DFT results

Calculations on thermal-mode ALD Mo on Mo(321) (precursor: MoCl5, co-reactant: B2H6) (doses: 10 Pa for 2 s then 100 Pa for 10 s, with 5 s purges) with a mean-field microkinetic model on RPBE//rev-vdW-DF2 (worse than guessing on published processes) (remark: this model missed its lab check; every site acts as a step edge in the model; saturation is unsure, as dense layers rebuild the surface; etching, with solid MoB favoured; that may be false, as this functional puts deposition too far uphill; etching may be this functional's error) yield a net areal density of Mo atoms added per cycle at 400 °C of -31000 atoms/nm².